crystal & symmetry & system & method & remark & result & expt. \\
\hline
AuRhTe$_{2}$ & R$\bar{3}$m, No. 166 & - & MS1 & - & formation energy -0.3 eV per atom & - \\
Ta$_{10}$VCr & C2/m, No. 12 & - & r²SCAN & - & volume 17 Å³ per atom & - \\
NaBeSb & P4/nmm, No. 129 & using the NaBeAs cell parameters & HSE06 & - & calculated smallest direct gap 1.300 eV & - \\
HfCuGa$_{2}$ & P4/mmm, No. 123 & - & PBEsol & without LO-TO splitting & highest zone-center phonon 222 cm⁻¹ & - \\
chalcopyrite CuInSe$_{2}$ & - & - & r2SCANh & - & calculated smallest direct gap 0.633 eV & band gap 1.0 eV (chalcopyrite, direct) \\
MgYAlPb$_{2}$ & P3m1, No. 156 & - & PBEsol & - & lowest optical phonon at the zone centre (negative if imaginary) 58.20 cm⁻¹ & - \\
bcc Ba & - & +3% biaxial strain in (001), no Poisson relaxation & HSE06 & - & calculated band gap 0.0 eV & unstrained Ba (bcc, Im-3m): band gap 0 eV (a metal, no gap) \\
BTe & P$\bar{3}$m1, No. 164 & - & PET-MAD-S 1.6+D3(BJ) (machine-learned potential) & - & volume 20 Å³ per atom & - \\
ordered Sr$_{0.2}$Ca$_{0.8}$O & C2/m, No. 12 & +0.8% isotropic strain within the (001) plane & MACE-MPA-0 (machine-learned potential) & - & energy relative to the unstrained cell 1.280 meV/atom; mean in-plane stress, positive in tension 1.697 GPa & - \\
CaAg2La & Fm-3m & - & PET-OMAD-S (machine-learned potential) & - & volume 26 Å³ per atom & - \\
FeAuF$_{6}$ & R$\bar{3}$, No. 148 & +1.6% biaxial strain in (10$\bar{1}$0), no Poisson relaxation & HSE06 & - & magnetic moment 0.4 μB per atom & - \\
PbSn & R-3m & -2% uniaxial strain along [1-100] & PBEsol & - & lowest optical phonon at the zone centre (negative if imaginary) 18.55 cm⁻¹ & - \\